Q: What does RPBE give for boundary diffusion of Al in hcp Ru along the (10-13)[1-210] symmetric tilt boundary (remark: the same calculation in r2SCAN missed its lab check)?
A: The Q along [1-210] (formation + migration) is 2.84 eV, the Q along [30-3-2] (formation + migration) is 4.36 eV, the activation energy difference relative to bulk diffusion, along the easiest direction is -1.60 eV and the segregation-corrected activation energy difference, Q_gb + E_seg − Q_bulk (easiest direction) is -2.08 eV.